Calculated properties

formula; space group; system; method; remark; result
CuAl2; I4/mcm; substitutional Ti-Ti pair on Al sites, modelled in a 96-site supercell of the θ phase; r²SCAN; "not checked against measurements; may not be converged with the k-mesh; only an order of magnitude, with no vibrational entropy"; "log10 of the equilibrium pairing constant (the pairs' concentration over the product of the lone atoms', all per host atom, in dilute solution at 100 °C) 2.2; log10 of the equilibrium pairing constant (the pairs' concentration over the product of the lone atoms', all per host atom, in dilute solution at 400 °C) 1.5"
free pair of neutral zinc and gallium atoms; -; lowest-energy electronic solution found, vs. two non-interacting atoms; scalar-relativistic ωB97M-V; not checked against measurements; "interaction energy (0.6 Å apart) 809.4 eV; interaction energy (0.7 Å apart) 470.2 eV; interaction energy (0.8 Å apart) 282.4 eV; interaction energy (0.9 Å apart) 172.1 eV; interaction energy (1 Å apart) 102.6 eV; interaction energy (1.1 Å apart) 63.00 eV"